| Crystal | Space group | System | Method | Result |
|---|---|---|---|---|
| At (astatine) | Cmce | 2D sheet, number of layers: 3 | HSE06+D3 | nearest-neighbor distance averaged over all atoms 2.934 Å; thickness t measured between outermost atomic centres 8.164 Å; mean interlayer spacing ⟨d⟩ 4.082 Å |
| In₈PoS₇Se₄ | P1 | dopants far apart | HSE06 | calculated largest eigenvalue gap in the neighborhood of the Fermi level 2.287 eV; calculated HOMO-LUMO gap 2.287 eV; pair association energy (negative favors association) -0.045 eV |
| vanadium dioxide(R) | - | Ag_V, 1 in every 8 substituted | PBEsol | electronic DOS in a window of about ±0.4 eV centered on the Fermi energy 0.411 states/eV per atom; spin polarization ratio near the Fermi energy 56.36 %; net spin magnetization integrated over the cell 3.978 μB; highest spin moment of any atom 0.889 μB |
| MgZnS2 | P-4m2 | Sb substituting for S, 1 in 16 | PBEsol | net spin magnetization integrated over the cell 1 μB; highest spin moment of any atom 0.278 μB |